Bi1 S1 Te1 (space group C2/m, #12) was studied in r²SCAN+rVV10, where its mean Bader basin volume (Bi) equals 24.8 Å³, its mean Bader basin volume (Te) equals 37.1 Å³ and its mean Bader basin volume (S) equals 29.4 Å³.
Within r²SCAN+rVV10, Br12 Nd7 Ni1 (space group R-3, #148) is found to have a mean Bader basin volume (Nd) of 21.6 Å³, a mean Bader basin volume (Ni) of 30.3 Å³ and a mean Bader basin volume (Br) of 38.9 Å³.
Within r²SCAN+rVV10, NaHgReO4 (space group Cmcm) is found to have a mean Bader basin volume (Na) of 8.8 Å³, a mean Bader basin volume (Hg) of 41.4 Å³, a mean Bader basin volume (Re) of 11.7 Å³ and a mean Bader basin volume (O) of 18.2 Å³.
Within r2SCAN, ZrAgZn10 (space group Pmmm) is found to have a mean Bader basin volume (Zr) of 16.8 Å³, a mean Bader basin volume (Ag) of 20.9 Å³ and a mean Bader basin volume (Zn) of 14.8 Å³.